We ran WC on monoclinic ordered ScSi0.5Ge0.5 [#6] (remark: doubtful: it includes the strain energy of another functional's geometry) and found that its formation energy referenced to the Cmcm phases of ScSi and ScGe is 9.121 meV atom⁻¹.